formula; space group; case; functional; remark; result
InAl7As7P; Cm, No. 8; (100)-plane biaxial strain: +1.5%; DFT-r2SCAN; -; "directionally averaged hole effective mass (harmonic mean) 0.275 m_0; E(ε) − E(0) 5.331 meV per atom; direction-averaged in-plane stress σ_ip (positive for tension) 2.415 GPa"
PbHfS3; R3c, No. 161; (0001)-plane biaxial strain: -1.6%; DFT (LDA); -; directionally averaged hole effective mass (harmonic mean) 0.563 m_0
KTlO; C2/m, No. 12; -1.2% uniaxial strain parallel to [010]; TASK; -; directionally averaged hole effective mass (harmonic mean) 1.762 m_0
β-berlinite (aluminium orthophosphate); -; -; DFT-r2SCAN; doubtful; directionally averaged hole effective mass (harmonic mean) 2.803 m_0